First-principles data

We ran GGA-PBEsol on the Fe impurity on the (111) surface of cubic Pt [Fm-3m] (unreconstructed, with the B step (close-packed, with a triangular microfacet), on the vicinal (332) surface with terraces 12.8 Å wide, one Fe per 8.3 Å of step, with Fe in place of a step-edge Pt atom) and found that its Fe magnetic moment is 3.3 μ_B. When Fe on N's site in TaN [P-6m2] is calculated with optB86b-vdW on r2SCAN geometries, the Fe magnetic moment is 0 μ_B.